Computed values

With r²SCAN+rVV10, we obtain for the reaction TiCl4 → TiCl3* + Cl* (dissociative adsorption) on bare ($\bar{1}$11) surface of monoclinic HfO$_{2}$ (simulation cell of area 1.31 nm²) (remark: charges from the smooth valence density) a transition-state Bader charge of the reacting oxygen atom of -1.34 e, a transition-state Bader charge of the reacting hafnium atom of 2.65 e, a transition-state Bader charge of the reacting titanium atom of 2.13 e and a transition-state Bader charge of the reacting chlorine atom of -0.69 e.

With r²SCAN+rVV10, we obtain for the reaction Ga-O-H* + GaMe3 → Ga-O-GaMe2* + CH4 (next cycle's ligand exchange; following O-H* + GaMe3 → O-GaMe2* + CH4 and then O-GaMe2* + H2O → O-GaMe(OH)* + CH4 and then O-GaMe(OH)* + H2O → O-Ga(OH)2* + CH4; the grafted Ga is bonded to one O and one OH of the surface) on α-cristobalite SiO$_{2}$(101) slab with 4.9 single Si–OH groups per square nanometer of surface (simulation cell of area 1.63 nm²) (remark: the starting surface has a lower form; charges from the smooth valence density) a transition-state Bader charge of the reacting oxygen atom of -1.27 e, a transition-state Bader charge of the reacting hydrogen atom of 0.47 e, a transition-state Bader charge of the reacting gallium atom of 1.37 e and a transition-state Bader charge of the reacting carbon atom of -0.46 e.

With r²SCAN+rVV10, we obtain for the reaction O-H* + (O)2ZrCl2* → (O)3ZrCl* + HCl (later ligand exchange; following O-H* + ZrCl4 → O-ZrCl3* + HCl and then O-H* + O-ZrCl3* → (O)2ZrCl2* + HCl; the grafted Zr is bonded to two O and one OH of the surface) on hydroxylated α-Al2O3(0001), with 15.3 bridging OH per nm² (1.37 nm² cell) (remark: other bonds change too; the saddle covers only part of the step) a transition-state Bader charge of the reacting O atom of -1.47 e, a transition-state Bader charge of the reacting H atom of 0.41 e, a transition-state Bader charge of the reacting Zr atom of 2.58 e and a transition-state Bader charge of the reacting Cl atom of -0.42 e.

With r²SCAN+rVV10, we obtain for the reaction O-H* + O-Zr(NMe2)3* → (O)2Zr(NMe2)2* + HNMe2 (later ligand exchange; following O-H* + Zr(NMe2)4 → O-Zr(NMe2)3* + HNMe2; the grafted Zr is bonded to one O and two OH of the surface) on hydroxylated hexagonal La2O3(0001), with 10.0 OH per nm² (1.20 nm² cell) a transition-state Bader charge of the reacting O atom of -1.36 e, a transition-state Bader charge of the reacting H atom of 0.55 e, a transition-state Bader charge of the reacting Zr atom of 2.55 e and a transition-state Bader charge of the reacting N atom of -1.22 e.